First-principles data

tetragonal Zn2HgMg2Se5 (No. 119), (1 0 0) surface, 8.3 Å thick film by HSEsol -> ionization potential (IP) 6.13 eV
tetragonal TaNa3S4 (No. 121), (1 0 0) surface, 9.2 Å thick film by HISS -> ionization potential (IP) 6.55 eV